{"formula": "Cd4Pt4Si3Ge", "sg": "Pm, no. 6", "xc": "r²SCAN", "average volume per atom [A^3/atom]": 17.2}
{"formula": "Ti2NAs", "sg": "R3m, no. 160", "case": "(11-20) surface, d_slab = 7.8 Å", "xc": "r²SCAN+D3(BJ)", "surface energy per unit area [J/m2]": 2.30}
{"formula": "cesium bromide CsBr3", "sg": "Pnma, no. 62", "case": "(010) surface, d_slab = 13.1 Å", "xc": "r²SCAN", "ionization potential [eV]": 6.31}
{"formula": "MgLa2GeO6", "sg": "R-3", "case": "Fe substituting for Mg, 1 in 4", "xc": "PBEsol+SOC", "cell spin magnetic moment [μB]": 3.988, "largest atomic spin magnetic moment [μB]": 3.491, "maximum magnitude of the site-projected orbital moment [μB]": 0.010}